Calculated properties

According to LDA, orthorhombic SnSe [Pnma] (-1.6% axial strain in the [100] direction) has an energy relative to the unstrained cell of 1.261 meV/atom and a uniaxial stress, positive in tension of -1.016 GPa.
According to GFN1-xTB (tight binding), wurtzite SiC (sheared by +3.6% between the [11-20] and [1-100] axes) has an energy relative to the unstrained cell of 6.282 meV/atom and a shear stress of 4.937 GPa.
At the MACE-MPA-0 (machine-learned potential) level, L12-ordered Fe3Pt (-3% (111) biaxial strain) shows an energy relative to the unstrained cell of 26.21 meV/atom and a mean in-plane stress, positive in tension of -11.66 GPa.
At the PET-OMAD-S (machine-learned potential) level, BaPdCuGa [R3m] (-3% biaxial strain in the (0001) plane) shows an energy relative to the unstrained cell of 16.30 meV/atom and a mean in-plane stress, positive in tension of -3.801 GPa.